PET-OMat-S (machine-learned potential) gives Ba4Ge2SeS7 (P1, No. 1) a formation energy of -1.45 eV per atom.
DFT (PBEsol) predicts that Ti3ZnO (P63/mmc, No. 194) has a formation energy of -1.19 eV per atom.
DFT (PBEsol) predicts that Ga2AlAsSb2 (I-4m2) has a formation energy of 0.02 eV per atom.
DFT (PBEsol) predicts that CrB-type YGe has a formation energy of -0.97 eV per atom.